Simulation summary

(1 0 0)-oriented BeZnS2 surface in Pna21, #33, film 15.5 angstroms in thickness; LDA (remark: doubtful: it includes the strain energy of another functional's geometry); surface energy σ 0.66 J/m²
(0 0 1)-oriented TlZnCl3 surface in C2/m, #12, film 19.4 angstroms in thickness; HSE06; surface energy σ 0.04 J/m²
(1 0 0)-oriented InAu7Ge2 surface in I4/mmm, #139, film 4.3 angstroms in thickness; PBEsol (remark: doubtful: the cells may differ in a second way, such as a distortion that only some of them made, so their differences needn't come from the stated change); surface energy σ 0.75 J/m²
Ga3Al2Sb5 in C2, (100) surface, 9.7 Å film; SOGGA (remark: doubtful: it includes the strain energy of another functional's geometry); surface energy σ 0.70 J/m²
CsAcS2 in R-3m, (11-20) surface, 11.1 Å film; r2SCAN; surface energy σ 0.63 J/m²
(0 0 1)-oriented HfZr4C4N surface in I4/mmm, #139, film 11.6 angstroms in thickness; r²SCAN+D3(BJ)+SOC (remark: doubtful: it includes the strain energy of another functional's geometry); surface energy σ 2.19 J/m²
(1 0 0)-oriented W2Al5 surface in P4/mbm, #127, film 13.7 angstroms in thickness; HISS (remark: doubtful: it includes the strain energy of another functional's geometry); surface energy σ 2.39 J/m²
(11-20)-oriented ordered Mg0.4Zn0.6S0.6Te0.4 surface in R3m, #160, film 8.2 angstroms in thickness; HSE06; surface energy σ 0.32 J/m²